First-principles data

Neutral O in an interstitial position (O$_{i}$) in Pt$_{3}$RhCa$_{2}$ (space group R$\bar{3}$m) (24-atom simulation cell) was studied in r2SCAN+D3(BJ)-ATM, where its density of states within about 0.4 eV of the Fermi energy equals 0.466 states/eV per atom.
Within HSE06, Zr$_{15}$C$_{11}$NO$_{3}$ (space group Cm) is found to have a density of states within about 0.4 eV of the Fermi energy of 0.247 states/eV per atom.
HfSb$_{2}$ (space group P4/nmm) was studied in optB86b-vdW, where its density of states within about 0.4 eV of the Fermi energy equals 0.349 states/eV per atom.
Within PBEsol, a neutral In vacancy (6-fold site) in In5GaS8 (space group I-4) (28-atom cell) is found to have a density of states within about 0.4 eV of the Fermi energy of 0.129 states/eV per atom.
Within PBEsol, SnPdMgLi (space group F$\bar{4}$3m) is found to have a density of states within about 0.4 eV of the Fermi energy of 0.267 states/eV per atom.
A neutral Ca-on-Pb antisite defect (Ca$_{Pb}$) in Pb$_{3}$Ca (space group Pm$\bar{3}$m) (32-atom simulation cell) was studied in r2SCAN (remark: doubtful), where its density of states within about 0.4 eV of the Fermi energy equals 0.506 states/eV per atom.
Within HSE06, Pt3Ni4Ge4 (space group P3m1) is found to have a density of states within about 0.4 eV of the Fermi energy of 0.313 states/eV per atom.
Within BLYP, Mo$_{4}$CrTaC$_{4}$ (space group P2/m) is found to have a density of states within about 0.4 eV of the Fermi energy of 0.640 states/eV per atom, a spin polarization ratio near the Fermi energy of 13.19 % and a maximum local spin moment of 1.574 Bohr magnetons.
Mg2Rh4AlSi (space group P4/mmm) was studied in r2SCAN, where its density of states within about 0.4 eV of the Fermi energy equals 0.176 states/eV per atom.
Ru on the Fe site (Ru$_{Fe}$) in CoFe$_{3}$Nb$_{2}$ (space group R$\bar{3}$m) (1 out of 12) was studied in PBEsol, where its density of states within about 0.4 eV of the Fermi energy equals 1.297 states/eV per atom, its spin polarization ratio near the Fermi energy equals 1.93 %, its total spin magnetic moment of the cell equals 9.59 Bohr magnetons and its maximum local spin moment equals 1.080 Bohr magnetons.
Within PBEsol, a neutral missing Zr atom (V$_{Zr}$) (11-fold site) in Sn$_{2}$Ni$_{3}$Zr$_{2}$ (space group R3m) (28-atom simulation cell) is found to have a density of states within about 0.4 eV of the Fermi energy of 0.613 states/eV per atom.
A neutral missing Au atom (V$_{Au}$) (next to 10 Au and 2 Pt) in Au$_{7}$Pt (space group Fm$\bar{3}$m) (32-atom simulation cell) was studied in r2SCAN, where its density of states within about 0.4 eV of the Fermi energy equals 0.283 states/eV per atom.